Calculated properties

Q: What does revPBE give for a two-dimensional crystal of Sn₃Se₅S (+1% biaxial strain in its plane) (remark: doubtful)?
A: The ionisation energy is 6.22 eV.

Q: What does MACE-MPA-0 (machine-learned potential) give for GaAl₂N₃ (P3m1, trigonal)?
A: The polycrystalline shear modulus in the Voigt-Reuss-Hill approximation is 108.9 GPa, the polycrystalline Young's modulus (Hill) is 272.6 GPa, the elastic modulus C11 is 358.7 GPa, the elastic modulus C12 is 108.9 GPa, the elastic modulus C13 is 77.84 GPa and the elastic modulus C33 is 400.4 GPa.

Q: What does DFT (PBEsol) give for GeSi₂N₄ (Pm, monoclinic) (+3% biaxial strain in the (001) plane)?
A: The calculated Eg^dir is 3.165 eV.

Task: estimate the PET-OMAD-S (machine-learned potential) result for ordered Ga₀.₇₅Al₀.₂₅N (Pm, monoclinic) (at 4 GPa).
Answer: average volume per atom 10.9 Å^3/atom

Q: What does PBE+D3(BJ) give for WS₂ (P6₃/mmc, hexagonal) (+3.6% biaxial strain in the (0001) plane, other dimensions held)?
A: The ε(0) is 12.0.

Q: What does HSEsol give for KLiTe (P4/nmm, tetragonal)?
A: The calculated E_gap is 3.27 eV.

Q: What does SCAN give for ordered IrGe₀.₅Si₀.₅ (P4/mmm, tetragonal)?
A: The calculated E_gap is 0.00 eV.

Task: estimate the PET-OMAD-S+D3(BJ) (machine-learned potential) result for CdHg₂SeTe₂ (P3m1, trigonal) (+1.8% shear strain between [1-100] and [11-20]).
Answer: strain energy per atom 0.390 meV atom⁻¹ and shear stress 0.243 GPa

Q: What does PBEsol+SOC give for ordered Hf₀.₅Zr₀.₅N (P4/mmm, tetragonal) (+2% uniaxial strain along [100], other dimensions held)?
A: The electronic density of states near the Fermi level (within about 0.2 eV) is 0.316 states/eV per atom and the Fermi velocity averaged over the Fermi surface is 9.794 10⁵ m/s.

Task: estimate the WC result for PdSi (Pm-3m).
Answer: electronic density of states near the Fermi level (within about 0.2 eV) 0.329 states/eV per atom and Fermi velocity averaged over the Fermi surface 9.678 10⁵ m/s

Q: What does DFT (PBE) give for Pt4HfSi3 (Pm)?
A: The electronic density of states near the Fermi level (within about 0.2 eV) is 0.357 states/eV per atom.

Task: estimate the PET-MAD-S 1.6 (machine-learned potential) result for AgCuAl₂ (P6̄m2, hexagonal) (-1% biaxial strain in the (0001) plane).
Answer: strain energy per atom 1.644 meV atom⁻¹ and mean biaxial stress (tension positive) -1.811 GPa

Task: estimate the LAK result for a two-dimensional crystal of B₂PN (+1.6% uniaxial strain along a shortest lattice vector).
Answer: directionally averaged hole effective mass (harmonic mean) 0.306 m₀

Task: estimate the DFT (PBEsol) result for InBiC₃N₆ (R3c, rhombohedral).
Answer: ΔEf 0.12 eV atom⁻¹

Task: estimate the optB88-vdW result for NbTiSiGe (Pmmm, orthorhombic).
Answer: average volume per atom 16.3 Å^3/atom

Q: What does GFN1-xTB (tight binding) give for Si2CGe (P3m1) (+2.25% uniaxial strain along [1-100], other dimensions held)?
A: The electronic density of states near the Fermi level (within about 0.4 eV) is 0.177 states/eV per atom.

Task: estimate the rigid-ion Morse (force field) result for TiSiO₄ (P6₃mc, hexagonal).
Answer: average volume per atom 20.0 Å^3/atom

Q: What does DFT (PBEsol) give for ZrW₃Si₄ (Pmm2, orthorhombic) (+3% shear strain between [001] and [010])?
A: The mean nearest-neighbour (NN) spacing is 2.528 Å, the smallest first-neighbour distance of tungsten is 2.461 Å and the largest W–ligand distance in the first coordination shell is 2.723 Å.

Task: estimate the DFT (PBEsol) result for ordered Ge₁.₅Si₁.₅N₄ (R3̄m, rhombohedral).
Answer: bulk modulus 267 GPa

Task: estimate the DFT (PBEsol) result for MgInAlO₄ (R3m, rhombohedral) (at 4 GPa).
Answer: cell parameter a 3.257 Å, lattice parameter c 24.96 Å, crystal density 5.000 g/cm³, mean nearest-neighbour (NN) spacing 1.929 Å, smallest first-neighbour distance of oxygen 1.848 Å and largest O–ligand distance in the first coordination shell 2.159 Å

Task: estimate the DFT (PBEsol) result for MgCd2ZnSe4 (Amm2) (-1.2% uniaxial strain along [100]).
Answer: largest Cd–ligand distance in the first coordination shell 2.645 Å and mean lateral strain ε_lat 0.409 %

Task: estimate the RPBE result for RbVMnO₆ (Imma, orthorhombic).
Answer: electronic density of states near the Fermi level (within about 0.4 eV) 0.496 states/eV per atom, spin polarisation of the electronic states near the Fermi level 80.89 % and maximum local spin moment 1.202 μB

Task: estimate the DFT (PBEsol) result for MoPt (P6̄m2, hexagonal) (-1% biaxial strain in the (0001) plane).
Answer: cell parameter a 2.751 Å, lattice parameter c 4.514 Å, crystal density 16.33 g/cm³, mean nearest-neighbour (NN) spacing 2.751 Å, smallest first-neighbour distance of platinum 2.751 Å and largest Pt–ligand distance in the first coordination shell 2.760 Å
Measurements on unstrained MoPt (phase not stated) find a density of 15.7 g/cm³ (approximate).

Task: estimate the DFT (PBE) result for Zr₆GaSn (P6̄m2, hexagonal) (remark: doubtful).
Answer: electronic density of states near the Fermi level (within about 0.2 eV) 0.652 states/eV per atom

Q: What does DFT (r2SCAN) give for Nb₃ZrCN₃ (Pm, monoclinic) (-2.4% biaxial strain in the (001) plane)?
A: The calculated E_gap is 0.00 eV.

Task: estimate the DFT (PBE) result for orthorhombic NiGe (-1% biaxial strain in the (010) plane).
Answer: electronic density of states near the Fermi level (within about 0.2 eV) 0.313 states/eV per atom and mean biaxial stress (tension positive) -1.496 GPa

Task: estimate the SevenNet-0 (machine-learned potential) result for Hg₂SbBr (R3m, rhombohedral) (remark: doubtful: it includes the strain energy of another functional's geometry).
Answer: ΔEf -0.21 eV atom⁻¹

Q: What does SevenNet-l3i5 (machine-learned potential) give for PbHgTe₂ (P3m1, trigonal) (remark: without LO-TO splitting)?
A: The top zone-centre optical mode is 120 cm-1.

Q: What does DFT (PBE) give for MgFeO₂ (R3̄m, rhombohedral) (+2% uniaxial strain along [1-100])?
A: The magnetization M is 1.00 μ_B/atom.

Task: estimate the DFT (PBE) result for Zr₂TaNbN₄ (P6̄m2, hexagonal).
Answer: ΔEf -1.40 eV atom⁻¹

Task: estimate the DFT (r2SCAN) result for Mg₄PbP₂Sb₂ (P4/mmm, tetragonal) (on the lattice of Mg4PbP2As2).
Answer: electronic density of states near the Fermi level (within about 0.2 eV) 0.518 states/eV per atom

Q: What does DFT (PBE) give for Hf₃Si₃N₈ (R3, rhombohedral) (+0.75% uniaxial strain along [0001])?
A: The mean lateral strain ε_lat is -0.225 %.